Simulation summary

Calculations on the reaction C4H11O2Si* + H* → C4H10 + H2O2Si* at a full inhibitor layer of butyltrihydroxysilane (bound by Si(nBu)(OH)3 + H* → SiC4H11O2* + H2O; 2.8 per nm²) on amorphous SiO₂ with 4.1 OH per 100 Å² of surface (slab cell with a surface area of 1.45 nm²) with transition-state theory on HSE06-D3(BJ)//r2SCAN+rVV10 (remark: r2SCAN+rVV10 missed its lab check on layers' densities and losses; a higher saddle may lie on the way; one patch of a glass that a learned potential made; the slab has a lower form; with estimated vibrations) yield a log10 of the site-normalised net rate (s⁻¹) at 150 °C, parallel reactions not considered of -17.3, a log10 of the site-normalised net rate (s⁻¹) at 250 °C, parallel reactions not considered of -11.5, a log10 of the site-normalised net rate (s⁻¹) at 350 °C, parallel reactions not considered of -7.6 and a log10 of the site-normalised net rate (s⁻¹) at 450 °C, parallel reactions not considered of -4.8.
Calculations on the reaction MoCl5 → MoCl4* + Cl* at a full inhibitor layer of butanal (bound by butanal → C4H7O* + ½ H2; 3.8 per nm²) on clean Ru(0001) (10 Pa gas pressure, 1.57 nm² cell) with transition-state theory on r2SCAN+rVV10 (remark: not checked against measurements; a higher saddle may lie on the way; from a constrained structure, not a true saddle; the adsorbed precursor is ionized, so this holds only at about one per cell; the inhibitors move aside, over an unknown barrier; the product can fall back, so it assumes a further step that takes 1 s; the top may be a constrained point on the way into the layer; with estimated vibrations) yield a log10 of the site-normalised net rate (s⁻¹) at 250 °C, parallel reactions not considered of 4.1, a log10 of the site-normalised net rate (s⁻¹) at 400 °C, parallel reactions not considered of 3.3 and a log10 of the site-normalised net rate (s⁻¹) at 550 °C, parallel reactions not considered of 0.2.